{"formula": "bare Cu(111) versus hydroxylated rutile SnO2(110), with 4.7 terminal OH and 4.7 bridging OH per nm²", "case": "initial uptake of (cyclopentadienyl)tris(dimethylamido)hafnium with no inhibitor, P_prec = 10 Pa", "xc": "transition-state theory on optB88-vdW//r²SCAN+rVV10 (no better than guessing on published processes)", "remark": "r2SCAN+rVV10 missed its lab check on sticking probabilities; first steps on ideal surfaces, not a film's selectivity; this approach missed its lab check on selectivity; uptake on Cu(111) may be too high; uptake on SnO2 may be too high", "log10 of the uptake rate on Cu(111) over that on SnO2 (150 °C)": -0.1, "log10 of the uptake rate on Cu(111) over that on SnO2 (250 °C)": -0.8, "log10 of the uptake rate on Cu(111) over that on SnO2 (350 °C)": -1.6}